{"formula": "MoGe", "sg": "P2_13, No. 198", "xc": "HSE06", "ΔEf [eV/atom]": -0.10}